Calculated properties

When Hf3C2S (space group P6_3/mmc, hexagonal) is calculated with DFT-r2SCAN, the V/N is 14.1 A^3/atom.
When V5MnO12 (space group C2, monoclinic) is calculated with r2SCAN+U, the V/N is 13.7 A^3/atom.
We ran r2SCAN+U on MoMgLa2O6 (space group P2_1/c, monoclinic) and found that its V/N is 12.7 A^3/atom.
We ran DFT-r2SCAN on AmBa6Cl2F12 (space group P-6, hexagonal) and found that its V/N is 19.0 A^3/atom.